Computed values

Fe2NiGa (space group F-43m), neutral Fe vacancy (next to 4 Fe and 4 Ni), 32-atom cell, from the pure elements by DFT-PBEsol => formation enthalpy 1.53 eV
Mg$_{8}$In (space group I4/mmm), neutral magnesium vacancy defect (VMg) (next to 1 In and 11 Mg), 27-atom cell, Mg-rich growth conditions by BLYP (remark: doubtful: it includes the strain energy of another functional's geometry) => formation enthalpy 0.45 eV
TiTa$_{3}$Mo$_{4}$ (space group P4/mmm), niobium atom occupying a tantalum lattice site (NbTa) (site 2 of 3), 1 of 12 replaced by PET-OMat-S (machine-learned potential) => substitution energy 0.16 eV
YPdAs$_{2}$ (space group P4/nmm) by HSE12s => D(E) averaged from about 0.2 eV below to about 0.2 eV above E$_{F}$ 0.565 states/eV per atom
In$_{3}$PAsSb (space group P$\bar{4}$m2), neutral native indium interstitial (In$_{i}$), supercell size: 24 atoms by MS-B86bl => theoretical energy of the lowest unoccupied state relative to the highest occupied state 0.000 eV
Ag$_{3}$CuF$_{8}$ (space group R$\bar{3}$m), neutral copper-on-silver antisite (CuAg), supercell size: 24 atoms by hybrid DFT (HSE06) (remark: doubtful: the result may have an error that comes from the set-up or the analysis) => theoretical widest DOS gap near the Fermi level E$_{F}$ 2.286 eV
magnesium germanium diphosphide (space group I$\bar{4}$2d), lead atom occupying a germanium lattice site (PbGe), 12.5% Pb-doped by hybrid DFT (HSE06) => theoretical widest DOS gap near the Fermi level E$_{F}$ 1.964 eV, theoretical energy of the lowest unoccupied state relative to the highest occupied state 1.964 eV [experiment: undoped MgGeP2 (sphalerite, F-43m): band gap 2.0 eV]
AgGaSeS (space group Pc) by r2SCANh (remark: doubtful: it includes the strain energy of another functional's geometry) => E$_{mix}$ (ref. AgGaS$_{2}$ and AgGaSe$_{2}$, both Pna21) 4.255 meV per atom
Cu$_{3}$Au$_{5}$In (space group Imm2) by DFT (LDA) (remark: doubtful: it includes the strain energy of another functional's geometry) => formation energy from the elements -0.04 eV atom⁻¹
YTeBr (space group Pmmn), lutetium atom occupying an yttrium lattice site (LuY), 1 of 8 replaced by M06-SX => theoretical widest DOS gap near the Fermi level E$_{F}$ 2.144 eV, theoretical energy of the lowest unoccupied state relative to the highest occupied state 2.144 eV
InGa$_{5}$AlAs$_{7}$ (space group Cm), selenium atom occupying an arsenic lattice site (SeAs) (site 7 of 7), 1 of 21 replaced by PET-OMat-S+D3(BJ) (machine-learned potential) => substitution energy -0.22 eV
rhombohedral LaAlO3 (space group R-3c), Mo substituting for Al, 1 in 8 by DFT-PBEsol => substitution energy 5.12 eV
Ca$_{2}$HfPbO$_{6}$ (space group P2$_{1}$/c) by DFT-PBEsol => theoretical lowest direct band-gap energy E$_{dir}$ 2.536 eV
Hf2Mn3Ge4 (space group Fmmm) by DFT (r2SCAN) (remark: doubtful: it includes the strain energy of another functional's geometry) => formation energy from the elements -0.35 eV atom⁻¹
SrLaIr$_{2}$Ga$_{2}$(11$\bar{2}$0) (space group P$\bar{3}$m1), 6.4 Å thick layer by SevenNet-0 (machine-learned potential) => specific surface energy 0.94 J m⁻²
Ba2CdWO6 (space group I4/m), strontium on the barium site, 1 out of 6 by hybrid DFT (HSE06) => unit cell dimension a 5.865 Å, lattice parameter c 8.419 Å, average distance from the dopant site to its 12 nearest neighbors 2.937 Å, per-atom volume change ΔV/V$_{0}$ -0.975 %